## rutile GeO2 (P4_2/mnm), (100) slab, 8.9 Å film
r²SCAN results
mean nearest-neighbour (NN) spacing: 1.848 angstrom
height difference between the highest and lowest nuclei in the film: 8.557 angstrom
closest atom–atom distance: 1.815 angstrom

## Sb, (0001)-cut slab, about 15 Å thick, with Sn for the outermost Sb
LDA results
remark: doubtful
electronic DOS in a window of about ±0.2 eV centered on the Fermi energy: 0.638 states/eV per atom